Computed values

Calculations on the strontium tin telluride Sr$_2$SnTe$_3$ (C2/c) with DFT (PBEsol) yield a ΔE$_f$ of -1.2 eV per atom.
Calculations on Mg$_3$La$_3$Ir$_2$Au intermetallic (P$\bar{6}$2m) with vdW-DF-cx (remark: doubtful: it includes the strain energy of another functional's geometry) yield a ΔE$_f$ of -0.6 eV per atom.
With r²SCAN+SOC, we obtain for the rhodium silver silicide Rh$_2$AgSi (P4/mmm) (remark: doubtful: it includes the strain energy of another functional's geometry) a ΔE$_f$ of -0.5 eV per atom.
With DFT-LDA, we obtain for a sheet of Ga2S3 (Cmc21) (1 layer) (remark: doubtful: it includes the strain energy of another functional's geometry) a ΔE$_f$ of -0.7 eV per atom.
With rVV10, we obtain for ordered Sn$_{0.6}$Ge$_{0.4}$Se$_2$ (C2/m) a ΔE$_f$ of -0.2 eV per atom.
Calculations on ordered KSn$_2$Se$_{0.5}$S$_{3.5}$ (P1) with PET-MAD-S 1.6 (machine-learned potential) yield a ΔE$_f$ of -0.8 eV per atom.
As measured, VO2 (P21/c) has a formation enthalpy of -2.47 eV/atom (298 K). With HSE06 hybrid DFT, we obtain for the vanadium oxide VO$_2$ (I4/m) (remark: doubtful: it includes the strain energy of another functional's geometry) a ΔE$_f$ of -2.5 eV per atom.
Calculations on Rb2ZnGe (Cmcm) with DFT (PBEsol) yield a ΔE$_f$ of -0.1 eV per atom.
With HSE06 hybrid DFT, we obtain for La2TiZnBiAsO2 (I212121) (remark: doubtful: it includes the strain energy of another functional's geometry) a ΔE$_f$ of -1.9 eV per atom.
Calculations on TaCo$_2$Al$_5$ intermetallic (I4/mmm) with r²SCAN+rVV10 yield a ΔE$_f$ of -0.4 eV per atom.
With r2SCAN meta-GGA, we obtain for InGaBSb3 (Imm2) a ΔE$_f$ of 0.1 eV per atom.
With optB88-vdW, we obtain for ordered Ga$_2$GeSe$_{0.5}$S$_{0.5}$ (I$\bar{4}$) a ΔE$_f$ of -0.4 eV per atom.
Calculations on Mn$_5$ZnGa$_2$ intermetallic (I4/mmm) with DFT (PBEsol) (remark: doubtful) yield a ΔE$_f$ of 0.0 eV per atom.
Calculations on Mg$_2$LaAu$_4$Zn intermetallic (R$\bar{3}$m) with r²SCAN+D3(BJ)-ATM (remark: doubtful: it includes the strain energy of another functional's geometry) yield a ΔE$_f$ of -0.6 eV per atom.
Calculations on the yttrium silver sulfide YAgS$_2$ (P2$_1$2$_1$2$_1$) with r2SCAN meta-GGA yield a ΔE$_f$ of -1.6 eV per atom.
With r²SCAN+D3(BJ), we obtain for Mo3 Nb1 S4 Se4 (Cm) a ΔE$_f$ of -1.0 eV per atom.